DFT results

* OH-terminated a-SiO2, 4.1 OH/nm², etch step (*O)2SiF(OH) + HF(g) + H2O(g) → (*O)SiF2(OH) + *OH + H2O(g) (HF breaking the Si-O back bond, with H2O as the proton's relay), four-coordinate silicon site, initial bond distances 1.59 Å to fluorine and 1.59, 1.61 and 1.63 Å to oxygen, 1.45 nm² cell: ωB97M-V//r2SCAN+rVV10 (remark: not checked against measurements; one patch of a glass that a learned potential made; one site of one small amorphous model; the reference surface relaxed to a lower form; the surface is metastable, as it has a lower form) joint adsorption energy of both molecules prior to reaction, with negative values for bound states -1.20 eV, E_rxn, isolated reactants to isolated products -0.38 eV, overall reaction energy at the most favorable site found, separated reactants to separated products -0.69 eV, reaction energy with products still adsorbed, relative to the separated reactants -1.03 eV
* clean a-InGaZnO4 slab, C atom (bonded to F and 2 C, and to Ga of the surface) of intact adsorbed hexafluorobutadiene, adsorption density 0.86 nm⁻²: r2SCAN ΔSCF on r2SCAN+rVV10 geometries (remark: its lab check passed, but had no case like this; one small patch, and a learned potential made the glass; a bond of the surface opens) C 1s core-level binding energy (CLBE, from the surface's pre-adsorption vacuum level, aligned to one measured peak) 292.09 eV